We ran r2SCAN+rVV10 on ScTe2 (scandium telluride) [No. 12] and found that its mean Bader basin volume V_Bader of Sc is 11.9 Å3 and its mean Bader basin volume V_Bader of Te is 33.7 Å3.
We ran r2SCAN+rVV10 on K2PbZrS4 (potassium lead zirconium sulfide) [No. 10] and found that its mean Bader basin volume V_Bader of K is 20.9 Å3, its mean Bader basin volume V_Bader of Pb is 23.7 Å3, its mean Bader basin volume V_Bader of Zr is 13.2 Å3 and its mean Bader basin volume V_Bader of S is 31.3 Å3.
We ran r2SCAN on Y2Pd3Al5 [Cmc21] and found that its mean Bader basin volume V_Bader of Y is 15.3 Å3, its mean Bader basin volume V_Bader of Pd is 30.2 Å3 and its mean Bader basin volume V_Bader of Al is 12.0 Å3.
We ran r2SCAN on Ra2YbAg5S6 (radium ytterbium silver sulfide) [No. 12] and found that its mean Bader basin volume V_Bader of Ag is 19.9 Å3, its mean Bader basin volume V_Bader of Ra is 29.6 Å3, its mean Bader basin volume V_Bader of Yb is 15.3 Å3 and its mean Bader basin volume V_Bader of S is 26.6 Å3.
We ran r2SCAN on Ti5Fe4Al intermetallic [No. 123] and found that its mean Bader basin volume V_Bader of Ti is 10.5 Å3, its mean Bader basin volume V_Bader of Fe is 17.1 Å3 and its mean Bader basin volume V_Bader of Al is 18.7 Å3.
When TiZnAl2 intermetallic [No. 123] is calculated with r2SCAN, the mean Bader basin volume V_Bader of Ti is 11.8 Å3, the mean Bader basin volume V_Bader of Zn is 17.8 Å3 and the mean Bader basin volume V_Bader of Al is 15.3 Å3.
When Ba3SrSi2 [Pmc21] is calculated with r2SCAN, the mean Bader basin volume V_Bader of Ba is 32.2 Å3, the mean Bader basin volume V_Bader of Sr is 25.3 Å3 and the mean Bader basin volume V_Bader of Si is 51.5 Å3.
We ran r2SCAN on Mn2Ni [I41/amd] and found that its mean Bader basin volume V_Bader of Mn is 12.1 Å3 and its mean Bader basin volume V_Bader of Ni is 13.7 Å3.